DFT results

[DFT-r2SCAN] rhombohedral IGZO (space group R3m, no. 160), manganese interstitial (Mn_i): Bader charge of the Mn atom (defect charge +2) = 1.41 e
[DFT-r2SCAN] monoclinic hafnium(IV) oxide, manganese interstitial (Mn_i) (remark: this charge state isn't settled): Bader charge of the Mn atom (defect charge +1) = 0.94 e